Simulation summary

- slab model of the orthorhombic Pca21 ZrO2 (011) surface (free-standing, 8 cation layers), P along [001], double-sided H2O adsorption (3 per face) with 1 H⁺ removed at P+ and re-adsorbed at P−, all per 38 Å² cell: PBEsol on r²SCAN+rVV10 geometries (remark: not checked against measurements; rough, as the bare film leaves this phase) H2O adsorption energy per cell relative to the bare film (negative = favorable) -6.705 eV
- slab model of the orthorhombic Pca21 HfO2 (001) surface (free-standing, 4 cation layers), P along [001], double-sided H2O adsorption (2 per face) with 1 H⁺ removed at P+ and re-adsorbed at P−, all per 26 Å² cell: one-shot HSE06 on r²SCAN+rVV10 orbitals and geometries (remark: not checked against measurements; rough, as the bare film leaves this phase) H2O adsorption energy per cell relative to the bare film (negative = favorable) -5.019 eV
- free-standing Hf0.5Zr0.5O2 slab (parent phase: tetragonal P42/nmc, orientation: (112), cation layers: 8), Miller indices referred to a 3.6 × 3.6 × 5.2 Å cell, alternating Hf and Zr planes, 3 O each replaced by 2 F per surface per 37 Å² cell: one-shot HSE06 on r²SCAN+rVV10 orbitals and geometries (remark: not checked against measurements; the film left that phase as it relaxed, and what it became depends on the search; rough, as the bare film leaves this phase) reaction energy relative to the bare film per O replaced by 2 F, consuming HF and releasing H2O (negative if favorable) -1.961 eV